formula, system, functional, remark, outward kinetic energy left to the AlF once it has escaped (estimated after a recoil of 9.877 eV) [eV]
initially adsorbate-free Al(111) slab with F added at an areal density of 4.8 nm⁻², "recoil ejection of AlF from the surface, surface-normal impulse toward the vacuum on all of AlF, linked to the slab by 3 Al–F bonds, its Al located 1.63 Å below the uppermost atom, 0.83 nm² cell at 0 K", r2SCAN molecular dynamics, not checked against measurements, 0.72